cubic CsPbF3(110) on top of cubic SrTiO3(110)
functional: r2SCAN+rVV10 with HSE06 band edges
VBO (CsPbF3 relative to SrTiO3): 1.09 eV
CBO (CsPbF3 relative to SrTiO3): 0.514 eV

antifluorite K2Te(111) on top of rhombohedral MnTiO3(01-12)
functional: r2SCAN+rVV10 with HSE06 band edges
VBO (K2Te relative to MnTiO3): 0.204 eV
CBO (K2Te relative to MnTiO3): -0.370 eV

hexagonal GaN(11-20) on top of hexagonal K3P(10-10)
functional: r2SCAN+rVV10 with HSE06 band edges
VBO (GaN relative to K3P): -1.91 eV
CBO (GaN relative to K3P): 0.413 eV

R-3m Sb2Te3(0001) on Cm ScAl3N4(010) [wurtzite (11-20)]
functional: r2SCAN+rVV10 with HSE06 band edges
VBO (Sb2Te3 relative to ScAl3N4): 1.25 eV
CBO (Sb2Te3 relative to ScAl3N4): -3.58 eV

P3121 BeF2(10-10) on F-43m BeSe(110)
functional: r2SCAN+rVV10 with HSE06 band edges
VBO (BeF2 relative to BeSe): -5.91 eV
CBO (BeF2 relative to BeSe): 1.82 eV

Fm-3m PbS(100) on Fm-3m NaBr(100)
functional: r2SCAN+rVV10 with HSE06 band edges
VBO (PbS relative to NaBr): 2.74 eV
CBO (PbS relative to NaBr): -2.16 eV

cubic ZnSe(110) on top of cubic Si(110)
functional: r2SCAN+rVV10 with HSE06 band edges
VBO (ZnSe relative to Si): -0.966 eV
CBO (ZnSe relative to Si): 0.259 eV
lab value: the interface of Si with ZnSe: valence band offset 1.25 eV (in size, amorphous Si on cleaved ZnSe, photoemission), conduction band offset 0.22 eV (ZnSe's edge is the higher, amorphous Si on cleaved ZnSe, photoemission)

4H-CdBr2(0001) [4H polytype] on top of monoclinic In6S7(101)
functional: r2SCAN+rVV10 with HSE06 band edges
VBO (CdBr2 relative to In6S7): -2.94 eV
CBO (CdBr2 relative to In6S7): 0.246 eV